DFT results

multilayer WSe$_{2}$ (layers: 5, stacking: AbA BcB AbA CaC AbA) (sites lettered from the bottom, anions in capitals) was studied in HSE06-D3(BJ) on r²SCAN+rVV10 geometries (remark: not checked against measurements), where its potential step (top vacuum minus bottom vacuum) equals 1.6 mV and its out-of-plane polarization P_2D (positive upward) equals 0.014 pC/m.
Within optB88-vdW//rev-vdW-DF2, SiBrI_ads → SiI_ads + Br_ads on silicon-terminated TiSi$_{2}$(111) with the C54 structure (remark: not checked against measurements) is found to have a reaction energy with each species adsorbed separately of 0.07 eV.
Within HSE06 on r²SCAN geometries, a Zn atom (bonded to 5 O; 2.77 Å from the defect) at interstitial H (charge +1; as a hydroxyl; nearest metals Zn at 2.4 Å, Zn at 2.4 Å, In at 2.5 Å, Zn at 2.8 Å and In at 2.9 Å) in In-Ga-Zn oxide (amorphous, 5:1:6 metal atomic ratio) (remark: such values missed their lab check; a learned potential made the glass) is found to have a ⁶⁷Zn quadrupolar coupling constant C_Q of 22.5 MHz.
the reaction H2* + Cl* → HCl* + H* on Si-terminated hexagonal MoSi2(10-11) was studied in optB88-vdW//rev-vdW-DF2 (remark: not checked against measurements), where its reaction energy with each species adsorbed separately equals 0.73 eV.